Within GGA-PBEsol, a neutral vacancy on the Zn sublattice (V$_\text{Zn}$) in B2 ZnTi (32-atom supercell, Zn-rich conditions) is found to have a defect formation energy of 1.93 eV. Within GGA-PBEsol, a neutral vacancy on the Re sublattice (V$_\text{Re}$) in monoclinic ReCoSr$_{2}$O$_{6}$ (P2$_{1}$/c, #14) (calculated in a cell of 40 atoms) (remark: not the ground state; doubtful: the moment doesn't fit the electron count, so bands are partly filled on this k-mesh) is found to have a total magnetic moment per cell of 7.178 μB and a largest on-site spin moment of 1.715 μB. rhombohedral SnInAg(11$\bar{2}$0) (R3m, #160) (film 5.0 angstroms in thickness) was studied in MACE-MPA-0 (machine-learned potential), where its E$_{surf}$ equals 0.38 J/m^2. monoclinic HgCd$_{2}$Te$_{3}$(010) (Cc, #9) (film 13.8 angstroms in thickness) was studied in HSE, where its theoretical band gap E$_{g}$ equals 1.57 eV. Within GGA-PBEsol, tetragonal CuSrAsF (P4/nmm, #129) is found to have an E$_{form}$ of -1.78 eV atom⁻¹. cubic MnCaF$_{6}$ (Fm$\bar{3}$m, #225) was studied in HSE, where its theoretical band gap E$_{g}$ equals 5.44 eV. A freestanding sheet of trigonal CdI$_{2}$ (P$\bar{3}$m1, #164) (4L) was studied in GLLB-SC, where its theoretical band gap E$_{g}$ equals 3.68 eV. Experiment gives bulk CdI2 (phase not stated) a band gap of 3.5 eV. A neutral interstitial H atom (H$_\text{i}$) in cubic CuMoZr$_{2}$ (Fm$\bar{3}$m, #225) (calculated in a cell of 32 atoms) was studied in r2SCAN+rVV10, where its D(E) averaged from about 0.4 eV below to about 0.4 eV above E$_{F}$ equals 0.676 states/eV per atom. orthorhombic AlPd$_{2}$(001) (Pnma, #62) (film 7.8 angstroms in thickness) was studied in DFT-LDA, where its D(E) averaged from about 0.2 eV below to about 0.2 eV above E$_{F}$ equals 0.352 states/eV per atom. cubic FeCrSi(110) (F$\bar{4}$3m, #216) (film 16.8 angstroms in thickness) was studied in DFT-LDA (remark: doubtful: it includes the strain energy of another functional's geometry), where its E$_{surf}$ equals 3.14 J/m^2. Within WC, tetragonal Al$_{2}$CuNi$_{2}$Pt(110) (P4mm, #99) (film 8.2 angstroms in thickness) (remark: doubtful: it includes the strain energy of another functional's geometry) is found to have an E$_{surf}$ of 1.87 J/m^2. Within DFT-LDA, neutral antisite In on the As sublattice (In$_\text{As}$) (site 7 of 7) in monoclinic Al$_{5}$In$_{2}$As$_{7}$ (Cm, #8) (pure-element reservoirs, 42-atom supercell) (remark: doubtful: it includes the strain energy of another functional's geometry) is found to have a defect formation energy of 3.03 eV. Within HSE12, tetragonal Al$_{3}$Rh$_{2}$Ir(110) (P4/mmm, #123) (film 8.4 angstroms in thickness) is found to have a work function Φ of 4.86 eV. trigonal AlGeO$_{3}$(10$\bar{1}$0) (P$\bar{3}$1m, #162) (film 12.6 angstroms in thickness) was studied in vdW-DF (remark: doubtful: it includes the strain energy of another functional's geometry), where its E$_{surf}$ equals 1.40 J/m^2. A neutral vacancy on the Al sublattice (V$_\text{Al}$) in trigonal NbAlCN (P3m1, #156) (calculated in a cell of 36 atoms) was studied in GGA-PBEsol, where its D(E) averaged from about 0.4 eV below to about 0.4 eV above E$_{F}$ equals 0.368 states/eV per atom. trigonal CoIrLaO$_{6}$(11$\bar{2}$0) (P312, #149) (film 7.6 angstroms in thickness) was studied in r2SCAN+rVV10 (remark: doubtful: the run may have ended in a false, metastable or unconverged electronic or spin state), where its work function Φ equals 5.83 eV.